Cu4CrS4 (I-42m) by r²SCAN => principal component of the electric field gradient at the chromium site 0.49 ×10²¹ V/m², η of the EFG at Cr 0.00, Cr NQCC (absolute value) 1.76 MHz, Cr NQR frequency ν_NQR (highest line) 0.882 MHz, principal component of the electric field gradient at the sulfur site 2.27 ×10²¹ V/m², η of the EFG at S 0.13
SrSc3B4O12 (R32) by r²SCAN => resistivity–mean free path product along the worst axis 147 ×10⁻¹⁶ Ω m², spin polarisation of the current -99 %
ReKCs2O4 (I-4) by r²SCAN => splitting of the top two valence bands 1.91 eV
RhPt2CuO6 (Cmmm) by r2SCAN+U => unscreened Drude plasma energy 2.34 eV, smallest principal value of unscreened ħω_p 1.16 eV, lowest plasmon frequency 1.18 eV, photon-energy span of the clear window above the plasmon 0.00 eV, α_s (opaque sample) 64 %, daylight transmission at 10 nm thickness 50 %
TaNb2Fe (I4/mmm) by r²SCAN => distance between the nearest niobium and iron atoms 2.72 Å, distance between the nearest tantalum and iron atoms 2.72 Å, d_NN(Nb–Nb) 2.82 Å
RhNi2Sr (R-3m) by r²SCAN => principal component of the electric field gradient at the strontium site -9.34 ×10²¹ V/m², η of the EFG at Sr 0.00, Sr NQCC (absolute value) 68.9 MHz, Sr NQR frequency ν_NQR (highest line) 11.5 MHz, principal component of the electric field gradient at the nickel site -1.02 ×10²¹ V/m², η of the EFG at Ni 0.00
AuRu3Y4 (P4/mmm) by r²SCAN => number of electrons in occupied 4d states per Y atom 2.1, occupied Y 4d band center relative to the Fermi level -1.97 eV, number of electrons in occupied 4d states per Ru atom 7.5, occupied Ru 4d band center relative to the Fermi level -1.61 eV, number of electrons in occupied 5d states per Au atom 9.6, occupied Au 5d band center relative to the Fermi level -5.18 eV
Cs2H6TeO6Cl2 (P21/c) by r²SCAN => m_h at 6° to the (001) plane normal 8.2 m₀, effective hole mass parallel to b 17 m₀, hole effective mass at 6 degrees from the crystallographic a direction 29 m₀
ZnAg4Mg2Ba (R-3m) by r²SCAN => average Bader volume of Ba 31.3 Å³, average Bader volume of Mg 8.1 Å³, average Bader volume of Ag 29.6 Å³, average Bader volume of Zn 15.3 Å³
MgLa8 (I4/mmm) by r²SCAN => bulk modulus 25 GPa
Y7Co2Te2 (Imm2) by r²SCAN => formation enthalpy -0.62 eV/atom
CdSiAs2 (P-4m2) by HSE => calculated smallest valence-to-conduction band separation at the same k-point 0.25 eV, calculated E_g (with SOC) 0.15 eV, calculated lowest direct energy gap with spin–orbit effects 0.15 eV [expt.: CdSiAs2 (chalcopyrite, I-42d): band gap = 1.6 eV (298 K), band gap = 1.55 eV]